DFT results

[r2SCAN+rVV10, against HSE06's band edges] Be5Sb2Te4 (space group I-4m2, no. 119), H(i): ΔE_form(H_i, q = +1) at the VBM = 1.42 eV
[r2SCAN+rVV10, against HSE06's band edges] AgCd2GaSe2S2 (space group Cm, no. 8), H(i): ΔE_form(H_i, q = +1) at the VBM = 0.31 eV
[r2SCAN, against HSE06's band edges] SrBiO3 (space group P21/c, no. 14), H(i): ΔE_form(H_i, q = +1) at the VBM = -0.50 eV
[r2SCAN, against HSE06's band edges] Ba2CaSnTe4 (space group Ama2, no. 40), H(i): ΔE_form(H_i, q = +1) at the VBM = 0.92 eV